Density: calculated and measured

clinoferrosilite (FeSiO3). Calculations give 4.07 g/cm³ with r²SCAN+rVV10, 4.01 g/cm³ with r2SCAN and 3.97 g/cm³ with r²SCAN+U. Measurements give 3.9 g/cm³ (clinoferrosilite), 4.07 g/cm³ (clinoferrosilite), 4.005 g/cm³ (clinoferrosilite, 298 K, X-ray diffraction) and 4.068 g/cm³ (clinoferrosilite, calculated from unit cell, X-ray).

scheelite-type ThGeO4. Calculations give 8.04 g/cm³ with PBE0, 8.05 g/cm³ with HSE06 and 7.83 g/cm³ with PBE. Experiment gives 8.05 g/cm³ (scheelite (α), X-ray density) and 7.98 g/cm³ (scheelite (α), directly measured density).

trigonal IrTe2. Calculations give 9.88 g/cm³ with r2SCAN, 9.845 g/cm³ with PBE and 10.13 g/cm³ with vdW-DF3-opt2. In the lab it is 10.3 g/cm³ (X-ray density).

BiMg2VO6 (Cmcm). Calculations give 5.07 g/cm³ with r2SCAN, 5.04 g/cm³ with HSE06 and 5.11 g/cm³ with r²SCANh. Measurements give 5.093 g/cm³ (single crystal, calculated from X-ray cell, single-crystal X-ray diffraction).

Pd3Pb2Te2 (Pmmn). Calculations give 9.58 g/cm³ with r2SCAN, 9.46 g/cm³ with PBE and 9.93 g/cm³ with r²SCAN+rVV10. In the lab it is 10.18 g/cm³ (pašavaite, calculated from X-ray cell) and 9.9 g/cm³ (pašavaite, directly measured, synthetic).

Ti3AlC2 MAX phase. Calculations give 4.44 g/cm³ with LDA, 4.33 g/cm³ with PBEsol and 4.25 g/cm³ with r2SCAN. In the lab it is 4.25 g/cm³ (hexagonal).

jokokuite (MnSO4·5H2O). Calculations give 2.2 g/cm³ with r²SCAN+U+rVV10. Measurements give 2.094 g/cm³ (jokokuite), 2.046 g/cm³ (triclinic, 298 K, pycnometry), 2.103 g/cm³ (given as specific gravity) and 2.1 g/cm³ (triclinic).

BaSi2 (Pnma). Calculations give 3.82 g/cm³ with PBEsol. Measurements give 3.54 g/cm³ (orthorhombic BaSi2 type) and 3.68 g/cm³ (orthorhombic BaSi2 type).

U2OsAl3 (P63/mmc). Calculations give 10.97 g/cm³ with r2SCAN and 11.78 g/cm³ with PBEsol. In the lab it is 11.65 g/cm³ (MgZn2 type (C14), X-ray density).

X1-Gd2SiO5. Calculations give 6.77 g/cm³ with r2SCAN and 6.85 g/cm³ with r²SCAN+rVV10. In the lab it is 6.7 g/cm³, 6.775 g/cm³ (monoclinic P2_1/c, powder, XRD Rietveld refinement) and 6.71 g/cm³.

NaAl(PO4)F (C2/c). Calculations give 3.36 g/cm³ with r²SCAN+rVV10 and 3.32 g/cm³ with r2SCAN. Experiment gives 3.29 g/cm³ (lacroixite, monoclinic).

Ag2SO4 (Fddd). Calculations give 5.78 g/cm³ with LDA and 5.71 g/cm³ with r²SCAN+rVV10. Measurements give 5.45 g/cm³ (orthorhombic, 302.4 K) and 5.5 g/cm³.

WGe2 (I4/mmm). Calculations give 12.1 g/cm³ with r2SCAN, 12.47 g/cm³ with LDA and 12.2 g/cm³ with PBEsol. Experiment gives 12.1 g/cm³ (MoSi2 type, X-ray density, Ge-rich limit of homogeneity range, X-ray powder diffraction).

CoAl2O4 (Fd-3m). Calculations give 4.573 g/cm³ with LDA, 4.448 g/cm³ with PBEsol and 4.43 g/cm³ with HSE06. Experiment gives 4.37 g/cm³ (293 K) and 4.44 g/cm³ (spinel, X-ray density).

CaB6 (Pm-3m). Calculations give 2.46 g/cm³ with r2SCAN, 2.47 g/cm³ with HSE06 and 2.474 g/cm³ with PBEsol. Measurements give 2.43 g/cm³ (288 K), 2.45 g/cm³ and 2.49 g/cm³ (cubic).

Ti2TlC MAX phase. Calculations give 8.69 g/cm³ with PBEsol, 8.57 g/cm³ with r²SCAN+rVV10 and 8.49 g/cm³ with r2SCAN. Measurements give 8.63 g/cm³ (theoretical density from lattice parameters) and 8.59 g/cm³ (X-ray diffraction).